Crystal	Space group	System	Method	Remark	Result
C	Fd-3m	interstitial N, charge 0, spin 1/2, about C2v symmetry, nucleus: C with 4 C at 1.42 to 1.58 Å, 1.42 Å from the atom with the most spin, mean of 2 alike	PBEsol on HSE06 geometries	-	isotropic ¹³C hyperfine coupling a -18.8 MHz; axial ¹³C hyperfine coupling b (A∥ = a + 2b) -1.60 MHz; net spin on the atom (in its Voronoi cell) 0.007 electrons
4H-SiC	P6<sub>3</sub>mc, No. 186	H-Ge pair (H<sub>i</sub>–Ge<sub>Si</sub>), 4H polytype, charge 0, spin 1/2, on the quasi-cubic site of Si, about Cs symmetry, nucleus: C with 4 Si at 1.88 to 1.90 Å, 2.3 Å from the atom with the most spin	HSE06	this charge is never the stable one	isotropic ¹³C hyperfine coupling a 17.2 MHz; axial ¹³C hyperfine coupling b (A∥ = a + 2b) 4.70 MHz; net spin on the atom (in its Voronoi cell) 0.041 electrons; net s spin on the atom (in its PAW sphere) 0.003 electrons; net p spin on the atom (in its PAW sphere) 0.022 electrons